| crystal | space group | case | method | remark | result |
|---|---|---|---|---|---|
| orthorhombic Nb11Ta (001) | Immm, No. 71 | 9.8 Å thick layer | HSE | doubtful: it includes the strain energy of another functional's geometry | surface energy 2.4 J/m² |
| cubic Fe3Ge | Pm-3m, No. 221 | Ta-on-Ge substitution (TaGe), sublattice concentration 1/8 | r²SCAN | - | density of states within about 0.4 eV of the Fermi level 0.563 states/eV per atom; spin polarisation near the Fermi level -16.56 %; net spin moment of the cell 59.73 μB; largest spin moment on one atom 2.673 μB |